Calculated properties

| formula | case | method | remark | quadrupole coupling C_Q of ¹⁷O [MHz] | field-gradient asymmetry η |
|---|---|---|---|---|---|
| InGaZnO4 (amorphous, low density, 5.53 g/cm³) | O atom (bonded to 3 Ga; 2.58 Å from the defect) at interstitial H (charge -1; as H on metal; nearest metals Ga at 1.7 Å, Ga at 2.0 Å, Zn at 2.9 Å, Ga at 2.9 Å and Ga at 3.4 Å) | DFT-r2SCAN | such values missed their lab check; a learned potential made the glass; usually not the lowest form at this charge; includes a lasting rearrangement of the glass | 5.11 | 0.17 |